Computed values

compound  space group  case  theory  remark  result
BaSnNb2O8  C2/m  (100) surface, 4.5 Å film  hybrid DFT (HSE06)  -  CBM depth below vacuum 3.7 eV
FeIrPt6  I4/mmm  (100) facet, 5.8 Å film  hybrid DFT (HSE06)  -  net spin moment 0.7 μB/atom
Hf$_{2}$CN$_{4}$(10$\bar{1}$1)  P$\bar{3}$m1  5.7 Å slab  r2SCAN+D3(BJ)-ATM  -  surface energy 1.1 J/m2
ScAlO3  P21/m  -  hybrid DFT (HSE06)  -  shortest interatomic distance d$_{min}$ 1.753 Å
TeO$_{3}$  R$\bar{3}$c  point defect Be$_\text{Te}$, 1/8 substitution  hybrid DFT (HSE06)  doubtful: it includes the strain energy of another functional's geometry  ΔE$_{sub}$ 5.4 eV
MoFeIr$_{6}$  P4/mmm  point defect Nb$_\text{Mo}$, 1/4 substitution  DFT (r2SCAN)  not the ground state  lattice constant a 3.849 Å; unit cell dimension c 7.669 Å; mean dopant-site bond length (CN = 12) 2.736 Å; ΔV/V (per-atom volumes) 0.383 %
ScRu$_{6}$P$_{4}$  P$\bar{6}$m2  point defect H$_\text{i}^{×}$, relative to the pure elements, supercell of 33 atoms  r2SCAN-L  doubtful: it includes the strain energy of another functional's geometry  defect formation energy 0.4 eV
Cs$_{3}$Rb$_{2}$AuSb$_{2}$  R$\bar{3}$m  -  BEEF-vdW  doubtful  directionally averaged hole effective mass (harmonic mean) 1.115 m₀
CaFeNiSi$_{2}$  I$\bar{4}$m2  -  SCAN+rVV10  -  DOS within ~0.4 eV of E$_{F}$ 0.469 states/eV per atom
Pb$_{5}$SnS$_{6}$(010)  C2/m  18.7 Å slab  vdW-DF3-opt1  -  WF 4.2 eV
LaYP$_{2}$  P4/mmm  point defect V$_\text{La}^{×}$, relative to the pure elements, supercell of 32 atoms  PET-OMat-S (machine-learned potential)  -  defect formation energy 6.6 eV
ordered Hf$_{0.5}$Ti$_{0.5}$N(11$\bar{2}$0)  R$\bar{3}$m  4.6 Å slab  DFT (PBEsol)  -  surface energy 3.1 J/m2